First-principles data

When the aqueous cleavage of the Zn-O bond of Zn(OH)(H2O)2-OIn(OH)2(H2O) (a cluster model of an oxide of In, Ga, Zn or Sn, such as IGZO or ITO) by water (3 further explicit waters, in pure water, hydrolysis) is calculated with ωB97M-V/SMD//B3LYP-D4 (remark: this method missed its lab check; includes the metal's uptake of water; the metal may hold too few waters; forms with a further bridge, which can be much lower, were left out), the relative electronic energy of the Zn–O cleavage transition state (separated reactants as zero) is -41.3 kJ mol⁻¹ and the electronic energy of the exit-channel complex relative to the separated-reactant asymptote is -39.1 kJ mol⁻¹.